Rb2UZr2Se6 (C2/m) | r2SCAN+rVV10 | U spin moment magnitude (with SOC): 2.28 μB | Zr spin moment magnitude (with SOC): 0.33 μB | net spin magnetic moment including spin–orbit interaction: 3.81 μB per formula unit
Ba2Y3S6 (C2/m) | r2SCAN+rVV10 | heat of formation: -2.42 eV/atom
Na2PdS8O26 (P21/c) | DFT-r2SCAN | effective mass of electrons along the crystallographic b axis: 26 m₀ | electron effective mass me* at 23° to [101]: 37 m₀
AlAuCuZr (#187) | DFT-r2SCAN | ε1 at 633 nm: 9.7 | imaginary part of the dielectric constant at a wavelength of 633 nm: 20